Nb4HfC2N3 (R3m, #160) by SCAN => calculated E_gap 0.00 eV
SnIn6 (C2/m, #12), +1.5% (001) biaxial strain by DFT-PBEsol => mean in-plane stress σ∥ (positive = tensile) 0.702 GPa
Fe3Li2TeO8 (P63mc, #186), under 1.5 GPa by DFT-PBEsol => DOS within ~0.4 eV of EF 0.575 states/eV per atom, spin polarization P close to the Fermi level -29.58 %, largest single-site spin moment (m_max) 3.450 μB
Co6NbW (P4/mmm, #123) by DFT-r2SCAN => volume per atom 11.5 A^3/atom
TiNiLi2S4 (P2/m, #10) by PET-OMat-S (machine-learned potential) => heat of formation -1.05 eV/atom
ordered RuGe0.25Si0.75 (R3, #146) by DFT-PBEsol => heat of formation -0.60 eV/atom
Ag5AuCl6 (R3, #146) by DFT-PBE => mass density 4.809 g/cm3, average nearest-neighbor distance 2.558 Å, lattice constant a 7.311 Å, unit-cell parameter c 21.24 Å, average nearest-neighbor distance at the 4-coordinate Ag site 2.624 Å
Hf2Ti3C2N3 (Cm, #8) by DFT-PBEsol => DOS within ~0.2 eV of EF 0.304 states/eV per atom
PdPtSi2 (P21/m, #11), -1% uniaxial deformation along [100] by DFT-PBEsol => lattice constant a 5.515 Å, b-axis length 3.547 Å, unit-cell parameter c 5.992 Å, mass density 10.13 g/cm3, average nearest-neighbor distance 2.421 Å, minimum first-shell coordination distance d_min of Pt 2.425 Å
Cu2Cl3 (R-3c) by PBE+D3(BJ) (remark: doubtful: it includes the strain energy of another functional's geometry) => heat of formation -0.53 eV/atom
Co3Pd2Si10 (R-3m, #166) by DFT-PBEsol => DOS within ~0.4 eV of EF 0.250 states/eV per atom
NbNaO3 (Pm-3m, #221) by PBE+SOC => calculated E_gap 1.63 eV; vs experiment: optical gap = 3.29 eV (cubic, powder, polymerised gel synthesis, UV-visible absorption)
LiInCl4 (R-3m), at 6 GPa by PET-OMAD-S (machine-learned potential) (remark: without LO-TO splitting) => highest Γ-point phonon frequency 404 cm-1
GaAlB2N4 (Amm2), -1% uniaxial strain along [100] by vdW-DF-cx => mh* (harmonic average over directions) 0.649 m0, E(ε) − E(0) 1.313 meV atom⁻¹, uniaxial tensile stress (negative in compression) -5.053 GPa
Ti2AlCuO6 (R3, #146) by PBE+rVV10L (remark: doubtful) => mh* (harmonic average over directions) 4.828 m0
VWC2 (Pmm2, #25) by DFT-PBE => DOS within ~0.2 eV of EF 0.750 states/eV per atom, Fermi velocity averaged over the Fermi surface 2.914 10⁵ m/s